compound & space group & system & theory & average nearest-neighbor distance [Å] & geometric slab thickness excluding atomic radii [Å] & separation of the closest pair of atoms [Å] \\
\hline
Al4N2PAs & P3m1 & (11-20) surface, 3.5 Å film & DFT (r2SCAN) & 1.982 & 2.946 & 1.779 \\